gaseous AlO2, name: aluminium dioxide by r2SCAN-D4//ωB97X-D3(BJ) (remark: not checked against measurements; a ground state's spin is unsure) -> IE_ad (rearranged cation structure) 10.15 eV
Ir(111) with adsorbed BH3 by optB88-vdW//rev-vdW-DF2 (remark: the same calculation in rev-vdW-DF2 missed its lab check) -> adsorption energy, with more negative values meaning stronger binding -2.49 eV
bare (100) face of MgO, surface Mg atom (bonded to 5 O, and to Cl of the adsorbate; 0.1 Å above the adsorbate-free surface's top heavy atom) beside intact adsorbed MoO2Cl2, at a coverage of 0.71/nm² by HSE06 ΔSCF on r2SCAN+rVV10 geometries (remark: its lab check passed, but had no case like this; its calibration, in a metal, may not carry over; a bond of the surface opens) -> binding energy Eb of the magnesium 2p3/2 level with respect to the vacuum level of the surface without adsorbates (calibrated to one measured line) 53.89 eV
periodically repeated stack of (001)-oriented TiO2 and SiO2 layers on a common anatase lattice, periodic 2/2 stack of cation planes, vanishing stress tensor, sp. gr. P21/m by DD-PBE0 on r2SCAN+rVV10 geometries (remark: not checked against measurements) -> computed bandgap 4.15 eV
[Si(C2H2O3)(OH)2(H2O)](aq), trigonal bipyramidal, singlet, ligand bound by 1 alcohol O and 1 carboxyl O; ligand, in any protonation state: glycolate by ωB97M-V/SMD//B3LYP-D4 with no outer waters -> Wiberg bond order from Si to the ligand's alcohol O 0.68, WBI of the Si–O bond to the ligand's carboxyl group 0.51, minimum Si–OH Wiberg bond order 0.73, maximum Si–OH Wiberg bond index 0.74, Si–O(H2O) WBI 0.35
a-SiO2 with a surface OH coverage of 4.1 per nm², reaction O-H* + Ru(dmbd)(CO)3 → O-Ru(CO)3(dmbd·H)* (Ru(dmbd)(CO)3 = tricarbonyl(2,3-dimethylbutadiene)ruthenium) at a full inhibitor layer of (dimethylamino)trimethylsilane (bound by SiMe3(NMe2) + H* → SiC3H9* + C2H7N; 2.8 per nm²), less one molecule per cell,, 1.45 nm² supercell by ωB97M-V//r2SCAN+rVV10 (remark: not checked against measurements; one patch of a glass that a learned potential made; the slab has a lower form) -> transition-state energy relative to the separated reactants 1.59 eV, activation barrier relative to the adsorbed state 2.31 eV, final-state energy with products adsorbed, relative to reactants at infinite separation 0.38 eV
fragmentation of adsorbed CH2NH2 into CH2 and NH2 adspecies on Si-terminated TaSi2(10-12) by harmonic transition-state theory on rev-vdW-DF2 (remark: this method missed its lab check on barriers) -> log10(k1/s⁻¹), forward step, T = 200 °C 1.0, log10(k1/s⁻¹), forward step, T = 300 °C 3.2, log10(k1/s⁻¹), forward step, T = 400 °C 4.8
Ruddlesden-Popper Sr5Ti4O13, (001) film clamped to the lattice of SrVO3, space group Ccce by r2SCAN+rVV10 (remark: not checked against measurements) -> average Sr bond length 2.680 Å, minimum bond length around Sr 2.492 Å, effective co-ordination number of strontium 10.3, greatest distance of any Sr atom from its ideal site 0.04 Å, average Ti bond length 1.937 Å, minimum bond length around Ti 1.912 Å
Gd-substituted polar orthorhombic Hf0.5Zr0.5O2 with Gd on 12.5% of cation sites and 3.12% of the O sites vacant to compensate it, no applied stress, one SQS realization with cell contents Hf14Zr14Gd4O62 by HSE (remark: not checked against measurements; 4f levels left out) -> computed bandgap (counting any defect levels) 5.32 eV
β-Si3N4, defect pair of carbon on the silicon site and carbon on the silicon site, charge -1, spin 1/2, about C1 symmetry, nucleus: C with 3 N at 1.45 to 1.47 Å, part of the defect and with the most spin by HSE (remark: this charge is never the stable one) -> smallest-magnitude principal component of the carbon-13 HFC tensor 183 MHz, intermediate-magnitude principal value of the ¹³C hyperfine tensor 183 MHz, largest-magnitude principal component of the carbon-13 HFC tensor 404 MHz, core contribution to A_iso(¹³C) -85.7 MHz
short-circuited TiN(111)/Pca2_1-Hf0.5Zr0.5O2(001)/TiN(111) heterostructure with each electrode terminated by its Ti plane, 8 cation planes thick, ordered alloy, rock-salt TiN strained to fit the film, abrupt single-domain model, polarization counted from cubic fluorite, with Ti in place of all the outermost cations at its top interface by PBEsol with a finer k-mesh on r2SCAN+rVV10 geometries (remark: not checked against measurements) -> energy of the up-polarized state relative to the down-polarized state -0.24 J m⁻²
Co solute at the (11-21)[1-100] STGB in hcp Ru, solute in place of Ru, solute density per area 1.19 nm⁻² by r²SCAN -> shortest Co-Ru contact 2.51 Å, Bader charge of the Co solute 0.25 e, dilation normal to the GB plane relative to the clean GB -0.02 Å
amorphous InGaZnO_x (In/Ga/Zn molar ratio 2/2/1), O atom (bonded to 3 In and 1 Zn at 1.96 to 2.18 Å), defect-free, melt-quenched sample 8 by r2SCAN with semicore states (remark: such values missed their lab check; a learned potential made the glass) -> ¹⁷O QCC (C_Q) -1.16 MHz
gas-phase ion-pair formation e⁻ + Hmmp → CH3OCH2C(CH3)2⁺ + OH⁻ + e⁻, parent molecule: 1-methoxy-2-methyl-2-propanol by ωB97M-V//ωB97X-D3(BJ) (remark: not checked against measurements) -> thermochemical onset at 0 K 8.94 eV
bare Si(100)-p(2×2) surface with asymmetric dimers, one impact of a neutral 50 eV Ar atom, incident at 75° from the normal, on a line that passes 1.56 Å from Si at the top and 1.55 Å from Si 0.7 Å below the top, slab at 0 K, depths below the host's highest atom, negative above it by r2SCAN molecular dynamics (remark: one trajectory, not a mean) -> nearest-neighbor distance dNN of the projectile at 132.9 fs 3.83 Å
bare NiSi(010), in the setting Pnma, whose b is the shortest axis, C atom (in C3NiO3; bonded to O and Ni; one of 2 alike) of reacted Ni(CO)4 (split into C3NiO3 (on Ni and Si) and CO (on Ni)), coverage 0.89 per nm² by RPBE ΔSCF on r2SCAN+rVV10 geometries (remark: not checked against measurements; the thin slab distorts; the surface is metastable, as it has a lower form; other products may be lower) -> carbon 1s binding energy plus the work function of the adsorbate-free surface, relative to the 1s binding energy of carbon bonded to oxygen and nickel in Ni(CO)4 vapor -3.09 eV
4 atomic planes of hcp Ru(0001) sandwiched between two fcc Al(111) electrodes, stacked bottom to top, max. strain 3%, parallel close-packed directions, aligned electrodes by LAK + Landauer transport (remark: the same calculation in r2SCAN missed its lab check on sharp joins of pure metals; an idealized interface) -> RA 1.45 fΩ m², average reflection probability R 67.3 %, specific Landauer conductance (per unit area) 0.4625 ×10¹⁵ S/m²
isolated neutral Se–Hf atom pair, ΔE = E_pair − ΣE_atom, lowest electronic state identified by scalar-relativistic MP2 (remark: not checked against measurements; lacks spin-orbit coupling, which matters here) -> energy relative to the separated atoms at R = 1 Å 192.2 eV, energy relative to the separated atoms at R = 1.1 Å 122.3 eV, energy relative to the separated atoms at R = 1.3 Å 50.88 eV, energy relative to the separated atoms at R = 1.4 Å 32.28 eV, energy relative to the separated atoms at R = 1.5 Å 19.09 eV, energy relative to the separated atoms at R = 1.6 Å 10.13 eV
amorphous In-Ga-Zn oxide (In:Ga:Zn = 2:1:1), Ga atom (bonded to 4 O at 1.82 to 1.88 Å), defect-free, quenched sample 7 by HSE06 on r2SCAN geometries (remark: such values missed their lab check; a learned potential made the glass) -> ⁷¹Ga quadrupole coupling constant (C_Q) 11.4 MHz
TaN [#187], WC-type, (0001)[1-100] shear under a constant hydrostatic pressure of 4 GPa, other stress components relaxed, stress and strain relative to the hydrostatic state by r²SCAN -> Cauchy shear stress at 17.5% shear strain 30.0 GPa, Cauchy shear stress at 19.2% shear strain 29.0 GPa, Cauchy shear stress at 21% shear strain 27.4 GPa
clean W(110), reaction [C5H4N]* + HfI4 → I* + [C5H4N]HfI3* at a full inhibitor layer of pyridine (bound by pyridine → C5H4N* + ½ H2; 4.7 per nm²), less one molecule per cell,, 1.48 nm² supercell, gas pressure 10 Pa by transition-state theory on r2SCAN+rVV10 (remark: not checked against measurements; from a constrained structure, not a true saddle; the top may be a constrained point on the way into the layer; with estimated vibrations) -> lg(r_net / s⁻¹) per site, competing pathways excluded, T = 150 °C 1.6, lg(r_net / s⁻¹) per site, competing pathways excluded, T = 250 °C 1.1, lg(r_net / s⁻¹) per site, competing pathways excluded, T = 350 °C 0.3
isolated ZnO(100) slab of 5 cation planes built from the B1 (Fm-3m) phase, bare surfaces by r2SCAN+rVV10 (remark: not checked against measurements; the k-mesh can miss a band edge) -> mean IE of the two faces 5.25 eV, EA (average of both surfaces) 3.89 eV, computed bandgap (counting any surface states) 1.36 eV
the reactant complex of the gas-phase ligand exchange PtCl2(CO)2 + Al(CH3)3 → Pt(CH3)Cl(CO)2 + Al(CH3)2Cl, singlet by ωB97X-D3(BJ) -> entropy difference ΔS vs. free reactants (298 K, 1 bar) -169.6 J/(mol K), Hirshfeld charge of the first reactant fragment 0.33 e
InGaZnO4 [P2/m], interstitial Ga, Ga and Zn ordered in rows, charge +3 by r²SCAN (remark: metastable, as the same atoms form a lower defect) -> atoms-in-molecules (AIM) charge of one gallium atom 2.9 Å from the defect's center 1.93 e, atoms-in-molecules (AIM) charge of one oxygen atom 2.9 Å from the defect's center -1.30 e, 2-atom average of the O net atomic charge (Bader) at 3.0 Å from the defect center -1.29 e, atoms-in-molecules (AIM) charge of one indium atom 3.1 Å from the defect's center 1.93 e, atoms-in-molecules (AIM) charge of one oxygen atom 3.2 Å from the defect's center -1.29 e, atoms-in-molecules (AIM) charge of one oxygen atom 3.3 Å from the defect's center -1.27 e
an adlayer of NH3 on Al/Rh-terminated RhAl(110), 1.01 nm² cell by rev-vdW-DF2 (remark: not checked against measurements) -> integral adsorption energy per adsorbate at 1.0 nm⁻² (negative if bound) -0.85 eV, integral adsorption energy per adsorbate at 2.0 nm⁻² (negative if bound) -0.84 eV, integral adsorption energy per adsorbate at 3.0 nm⁻² (negative if bound) -0.73 eV, integral adsorption energy per adsorbate at 4.0 nm⁻² (negative if bound) -0.67 eV, integral adsorption energy per adsorbate at 4.9 nm⁻² (negative if bound) -0.61 eV
reaction CN* → C* + N* on Si-terminated NiSi2(111) by optB88-vdW//rev-vdW-DF2 (remark: the same calculation in rev-vdW-DF2 missed its lab check; the surface itself rearranges; a much lower path may exist) -> ETS − EIS, with the adsorbed reactant as initial state 2.78 eV
V [Im-3m], C trapped at a vacancy, C next to 6 V by RPBE on rescaled r2SCAN geometries (remark: not checked against measurements; run without spin, though r2SCAN would give the crystal moments) -> binding energy of interstitial carbon to the vacancy excluding ZPE (positive for attraction) 0.33 eV, trapping energy of interstitial carbon at the vacancy (positive if trapping is favourable, including r2SCAN zero-point energy) 0.33 eV
CNH bound to the (001) face of β-Mo2N terminated by both molybdenum and nitrogen by rev-vdW-DF2 (remark: this method missed its lab check; the program warned about an electronic state) -> E_form (ref. CH4(g), NH3(g), H2(g)) 0.85 eV
amorphous In-Zn oxide (In:Zn = 1:2), In atom (bonded to 5 O and 1 H; to 6 O without the defect; 1.97 Å from the defect) at an O vacancy holding one H (charge -1; as H on metal; the missing O was bonded to 2 In and 2 Zn; nearest metals Zn at 1.9 Å, Zn at 2.0 Å, In at 2.2 Å, In at 2.4 Å and Zn at 3.3 Å) by LAK on r2SCAN geometries (remark: such values missed their lab check, which had only other elements; a learned potential made the glass; it may ionize in a larger cell; metals trap two of the electrons, and in HSE06 such forms are almost never as stable as charge +1) -> ¹¹⁵In quadrupolar coupling constant C_Q -41 MHz
Ca3Tl5 [#63], geometry optimized at the r²SCAN level, axis convention b < a < c by r2SCAN + Boltzmann transport with a constant mean free path (remark: this method missed its lab check; the bands' parts of the mean Hall coefficient nearly cancel, so unequal scattering could change even its sign) -> single-band carrier concentration at 295 K from the absolute value of the mean RH 4.24 ×10²² cm⁻³, Hall mobility at 295 K normalized to a 1 nm mean free path 0.558 cm² V⁻¹ s⁻¹
gas-phase dissociative ionization e⁻ + Ni(C2Me2)(CO)3 → Ni(CO)3 + MeC≡CMe⁺ + 2 e⁻, C2Me2: 2-butyne by B2GP-PLYP-D3(BJ)//ωB97X-D3(BJ) (remark: not checked against measurements; the double hybrid and the other functionals disagree) -> thermochemical onset at 0 K 10.40 eV
hydroxylated monoclinic HfO2(-111), with 2.3 terminal OH and 2.3 bridging OH per nm², reaction O-H* + Ru(EtCp)(dmpd) → O-Ru(EtCp)* + Hdmpd (first ligand exchange; dmpd = 2,4-dimethylpentadienyl), 1.31 nm² cell by ωB97M-V//r2SCAN+rVV10 (remark: not checked against measurements) -> adsorption energy prior to reaction, negative for binding -1.17 eV, reaction energy with both reactants and products at infinite separation 1.22 eV, overall reaction energy at the best site found, separated reactants to separated products 0.04 eV, E(adsorbed products) − E(separated reactants), before desorption -0.40 eV, desorption energy of the gas-phase product 1.62 eV